DFT results

According to LAK on r2SCAN geometries, an O atom (bonded to 3 Ga at 1.86 to 1.92 Å) in a-GaZnO (Ga:Zn = 2:1) (quenched, defect-free, sample ID 2) (remark: such values missed their lab check; a learned potential made the glass) has an electric quadrupole coupling constant C_Q of the O-17 nucleus of 4.92 MHz.
According to LAK + Landauer transport, the asymmetric 21.8° grain boundary (1 -5 3)/(1 -17 5) (Σ21) in CsCl-type RhAl (remark: the same calculation in r2SCAN missed its lab check on pure metals' clean boundaries) has an AR of 3.30 fΩ m², a mean reflection coefficient for electrons arriving from the (1 -5 3) grain of 57.2 %, a mean reflection coefficient for electrons arriving from the (1 -17 5) grain of 59.5 % and an area-normalized Landauer conductance of 0.1767 ×10¹⁵ S/m².
According to rev-vdW-DF2, the elementary step CH3CCH* + * → CH3CC* + H* on Mo(110) has a C-H bond length in the transition state (breaking bond) of 1.41 Å, a magnitude of the imaginary frequency at the transition state in the rigid-slab approximation of 967 cm⁻¹, a net Bader charge on the adsorbate in the activated complex of -1.29 e and a ΔZPE‡ (forward) of -0.16 eV.
At the harmonic transition-state theory on optB88-vdW//rev-vdW-DF2 level, CH2CNCH2* → CH2N* + CH2C* on Al-terminated θ-CuAl2(001) (remark: the same calculation in rev-vdW-DF2 missed its lab check on barriers; the surface itself rearranges; the barrier may be too low, as DFT didn't follow the whole path) shows a 200 °C forward rate constant, log10(k/s⁻¹) of 1.7, a 300 °C forward rate constant, log10(k/s⁻¹) of 4.0 and a 400 °C forward rate constant, log10(k/s⁻¹) of 5.6.
At the ωB97X-D3(BJ) level, the gas-phase reaction Si(CH3)3(NHSi(CH3)3) + Si(OH)(NH2)3 → Si(CH3)3(OSi(NH2)3) + Si(CH3)3(NH2) (second reactant: a molecular model of a silanol on nitride; surface modeled: silicon nitride) shows a distance between the newly bonded Si and O atoms in the first product of 1.65 Å, a BO_Mayer(Si–O) of the new bond in product 1 of 1.10, a q_Hirshfeld(Si) at the reaction site in the first product of 0.45 e, a H-N distance (new bond, second product) of 1.01 Å and a BO_Mayer(H–N) of the new bond in product 2 of 0.95.
According to r2SCAN+rVV10, single Sn atom on freestanding h-BN monolayer with a 21.8° tilt grain boundary of pentagon-heptagon (5-7) pairs containing N-N bonds (landing site when arriving from above) has a Sn Bader charge of 1.23 e, a Hirshfeld magnetic moment of Sn of 0.00 μ_B, a total magnetic moment of 0 μ_B and a nearest-neighbour Sn–N distance of 2.06 Å.
At the r2SCAN-D4//ωB97X-D3(BJ) level, the dissociation of an isolated BFI2 molecule into BFI and I⁻ upon capture of a free electron (remark: not checked against measurements) shows a thermochemical reaction threshold ΔE(0 K) of 0.28 eV.
At the B3LYP-D4/C-PCM level, the second intermediate in the aqueous cleavage of the Si-N bond of Si(OSiH3)(NH2)2-NHSiH3 (a cluster model of silicon oxynitride) by F⁻ (3 further explicit waters, etchant at 1 mol/L, associative path; at this point: adduct) shows a Si–N distance to the leaving group of 2.007 Å, a Si–F distance to the incoming group of 1.728 Å and an angle between the newly bound group and the leaving group at the reaction center of 179 °.